* a-SiO<sub>2</sub> with OH coverage of 4.1 nm⁻², O atom (in a molecule with no bond to the surface; bonded to C; one of 6 alike) of intact adsorbed dicobalt hexacarbonyl tert-butylacetylene, coverage 0.69 per nm²: r2SCAN+rVV10 (remark: one small patch, and a learned potential made the glass; the surface is metastable, as it has a lower form) r(O-C) 1.14 Å, z − z(top heavy atom of the adsorbate-free surface) 4.1 Å
* hydroxylated monoclinic HfO2(-111), with 2.3 terminal OH and 2.3 bridging OH per nm², O atom (in C3H9HfO3; bonded to C and Hf) of the adsorbed product of the step O-H* + Hf(OMe)4 → O-Hf(OMe)3* + MeOH, coverage 0.76 per nm²: r2SCAN+rVV10 (remark: the product may have lower forms) r(O-C) 1.39 Å, r(O-Hf) 1.93 Å, z − z(top heavy atom of the adsorbate-free surface) 2.7 Å